We ran LAK on r²SCAN geometries on a Ga atom (bonded to 5 O; 3.38 Å from the defect) at an O vacancy holding two H (charge 0; as two H on metals; the missing O was bonded to 1 In, 2 Ga and 1 Zn; nearest metals Ga at 2.0 Å, Ga at 2.2 Å, In at 2.3 Å, Zn at 2.8 Å and Ga at 3.4 Å) in amorphous indium gallium zinc oxide with an atomic ratio of In:Ga:Zn = 2:3:1 (remark: such values missed their lab check; a learned potential made the glass) and found that its ⁷¹Ga quadrupolar coupling constant C_Q is 11.1 MHz.

When a Ga atom (neighbours O at 1.83, 1.85, 1.96 and 1.99 Å; nearest metal Zn at 2.68 Å; 2.74 Å from the defect) at an O vacancy (charge +2; the missing O was bonded to 3 Ga; nearest metals Ga at 2.7 Å, Ga at 2.7 Å, Ga at 3.3 Å, Zn at 3.3 Å and Ga at 3.3 Å) in amorphous Ga-Zn mixed oxide with a molar Ga-to-Zn ratio of 2:1 is calculated with HSE06 on r²SCAN geometries (remark: such values missed their lab check; a learned potential made the glass), the ⁷¹Ga quadrupolar coupling constant C_Q is 22.6 MHz and the EFG tensor asymmetry is 0.79.